r²SCAN predicts that BaUO4 (barium uranate) (Pbcm, #57) has a Wulff-averaged surface energy of 0.81 J m-2, an area fraction of the dominant facet family in the Wulff shape of 40 %, a flatness of the equilibrium crystal shape of 1.05, an elongation of the equilibrium crystal shape of 1.14, a sphericity (Wulff construction) of 0.91 and a formation energy at a particle size of 5 nm of -3.336 eV per atom.
r²SCAN gives an isolated As solute atom in titanium niobium nitride TiNbN2 (P4/mmm, #123) a solution energy of As on the N site of 2.62 eV, a heat of solution of arsenic on the nitrogen sublattice at the solubility limit of 3.72 eV and a relaxation volume of As on the N site of 14.0 Å^3.
r²SCAN gives the V_O× defect in tetragonal tungsten bronze Ba3Nb5O15 a vacancy-induced change in total magnetic moment of 0.00 μB.
PBEsol predicts that the (1 1 0) surface plane of Nb5Si3 (pentaniobium trisilicide) (I4/mcm, #140) has a surface energy σ of 2.78 J m-2.
r²SCAN predicts that ScTa(PO4)2(SO4) (Cc, #9) has a mean atomic volume of 14.6 Å³ per atom.
r2SCAN+rVV10 predicts that the (1 1 1) surface plane of hafnium tin antimonide Hf2SnSb3 (P-4m2, #115) has a surface energy σ of 0.98 J m-2.
PBEsol predicts that the scandium sulfide Sc3S2 (R-3m, #166) has a formation enthalpy of -1.60 eV per atom.
HSE06 with spin-orbit coupling where it matters, at 300 K gives BaTi2O5 (barium dititanate) (Pnma, #62) a density of states effective mass for electrons m_de with the HSE06 hybrid functional of 2.39 m_0.
HSE06 predicts that the barium phosphide BaP10 (Cmc21, #36) has a formation enthalpy of -0.33 eV per atom.
r²SCAN gives the (2 0 1) surface plane of lanthanum scandium gallium oxide La8Sc7GaO24 (P-1, #2) a surface energy σ of 1.22 J m-2.
the study of a defect (r2SCAN, against HSE06's band edges) predicts that interstitial Be in AgAsS (Pnma) has a defect formation energy at mid-gap under the most favorable growth conditions of 2.13 eV and an energy to form the interstitial from its elemental reservoir at a mid-gap Fermi level of 0.10 eV.
r2SCANh gives Ga16SbAs11P4 (I-42m, #121) a calculated band gap with SOC of 1.53 eV, a mass per unit volume of 5.09 g/cm3 and an energy relative to competing phases of 16 meV atom⁻¹.